PBEsol predicts that H replacing O in YVO4 in I41/amd, No. 141 (substituted fraction x = 1/24) has a total magnetization of the cell of 0.926 Bohr magnetons and a largest on-site spin moment of 0.505 Bohr magnetons.